According to DFT (PBEsol), K3SbS3 in R3m (remark: without LO-TO splitting) has a highest Γ-point phonon frequency of 332 cm-1.
At the DFT (PBEsol) level, AlAuSr2 in R3m (constrained to the Sr2PdAl lattice) (remark: doubtful) shows an unscreened plasma frequency along c of 2.792 eV.
According to HISS+SOC, ZnCd3As4O14 in C2 has a calculated band-gap energy of 5.05 eV.
At the MACE-MPA-0 (machine-learned potential) level, Ga2In2AsP2Sb in P2 (+1% equibiaxial strain in (100)) shows an E_strained − E_unstrained of 1.165 meV/atom and a ⟨σ∥⟩ (tension positive) of 0.703 GPa.
According to DFT (r2SCAN), molybdenum dinitride (MoN2) in P-6m2 (+1.5% equibiaxial strain in (0001)) has a cell parameter a of 2.953 Å, a c of 3.859 Å, a ρ of 7.062 g/cm³, an average nearest-neighbor distance of 1.633 Å, a min. N–1NN distance of 1.398 Å and a maximum first-shell N–neighbour separation r_max of 1.398 Å.
According to DFT (PBEsol), AgMo3 in Cmmm has an E_f of 0.23 eV per atom.
According to PET-OMat-S (machine-learned potential), Al3InAs3Sb in P3m1 (remark: without LO-TO splitting) has a highest Γ-point phonon frequency of 353 cm-1.
According to DFT (r2SCAN), KPS2 in P-3m1 has a mh* (harmonic average over directions) of 0.790 m₀ and a median photon energy of the optical transitions of 3.439 eV.
At the DFT (LDA) level, magnesium cyanamide (MgCN2) in P6_3/mmc (+6.75% shear deformation between [1-100] and [0001]) shows an E_strained − E_unstrained of 0.838 meV/atom and a tangential stress of 0.547 GPa.
According to SevenNet-l3i5 (machine-learned potential), BiCsF4 in P4/mmm has a bulk modulus B of 54 GPa.
At the r²SCAN+D3(BJ) level, Ge2SSe3 in Cm (-1.2% biaxial strain in the (001) plane) shows a cell volume per atom of 27.9 Å³/atom.
At the DFT (PBEsol) level, Ti3Zn2Cd in Cmmm shows a cell volume per atom of 15.9 Å³/atom.
At the PET-OMat-S (machine-learned potential) level, HfSr2Te4 in Pbam shows a bulk modulus B of 33 GPa.
According to RS-DDH, zinc telluride (ZnTe) (+2.4% [110] uniaxial strain) has a calculated minimum vertical band gap of 1.909 eV. When unstrained ZnTe (cubic, F-43m) is measured, the band gap is 2.26 eV (300 K).
According to SevenNet-0 (machine-learned potential), NbTaSnS4O2 in Cm has a GH of 19.09 GPa, an E_Hill of 51.26 GPa, a maximum phonon frequency at Γ (simulation cell) of 475.7 cm-1, a Poisson's ratio (Hill) of 0.343, a polycrystalline P-wave velocity of 4.008 km s⁻¹ and a transverse elastic wave velocity in the polycrystal of 1.960 km s⁻¹.
At the RPA@r²SCAN level, chromium diphosphide (CrP2) in P6_3/mmc shows an E_f of -0.33 eV per atom.
At the PET-OMat-S (machine-learned potential) level, Sn4NiIr in P4/mmm shows a min. optical phonon freq. at Γ (imag. as negative) of 78.02 cm-1.
At the DFT (r2SCAN) level, Ga4Cu2Fe in I4/mmm (remark: without LO-TO splitting) shows a highest Γ-point phonon frequency of 292 cm-1.
At the DFT (r2SCAN) level, PtRu in P4/nmm (remark: without LO-TO splitting) shows a highest Γ-point phonon frequency of 242 cm-1.
At the DFT (PBEsol) level, YSH in P6_3/mmc (constrained to the CeSH lattice) shows a min. optical phonon freq. at Γ (imag. as negative) of 112.5 cm-1.
At the DFT (LDA) level, V6N2O in P-31m shows an average DOS within approximately ±0.2 eV of the Fermi level of 0.645 states/eV per atom.
According to DFT (r2SCAN), GaK4Br5 in I4 has an E_f of -1.78 eV per atom.
At the DFT (PBEsol) level, GaAl3Sr2S4Se4 in Pm shows an E_f of -1.31 eV per atom.
According to DFT (r2SCAN), Cd3BeSeTe3 in Cm (remark: doubtful) has a total (electronic + ionic) dielectric constant of 10.3.